First-principles data

* TiW in P21/m: EAM (force field) V/N 16.9 Å^3/atom
* intermetallic ScZrRuCu in #216: AM05 density of states within about 0.2 eV of the Fermi energy 0.665 states/eV per atom
* CGe$_4$Si in #156: GFN1-xTB (tight binding) (remark: without LO-TO splitting) highest optical phonon frequency at Γ 524 1/cm
* Ra2Mg4Se5S in C2: DFT (PBEsol) conduction-band effective mass 0.39 m_0
* Cu$_2$MgSnSSe$_3$ in #8: r2SCAN meta-GGA mass per unit volume 4.842 g/cm³, avg. NN distance r$_{NN}$ 2.383 Å, lattice parameter a 8.094 Å, b lattice parameter 8.106 Å, lattice constant c 6.928 Å, interaxial angle β in the conventional cell 125.6 °
* Pd3AgCu2 in P4/mmm: r²SCAN+SOC V/N 14.2 Å^3/atom
* Tl$_3$TaTe$_4$ (thallium tantalum telluride) in #217: r2SCAN meta-GGA lowest optical phonon frequency at Γ (imaginary shown as negative) 24.42 1/cm
* Na$_2$ScO$_6$Br in #148: r2SCAN meta-GGA V/N 10.9 Å^3/atom